Simulation summary

formula, symmetry, case, method, remark, principal component of A(¹⁷⁷Hf) with the smallest absolute value [MHz], ¹⁷⁷Hf HFC principal value A_ii (second largest in magnitude) [MHz], ¹⁷⁷Hf A-tensor eigenvalue of largest magnitude [MHz]
monoclinic hafnium(IV) oxide, P2_1/c, "Lu(Hf)-Nb(Hf) complex, charge -1, spin 1/2, about C1 symmetry, nucleus: Hf with 7 O at 2.06 to 2.25 Å, 3.44 Å from the atom with the most spin", hybrid DFT (HSE06), hardly checked against measurements for such a metal; the isotropic part lacks core polarization, 7.24, 7.65, 7.88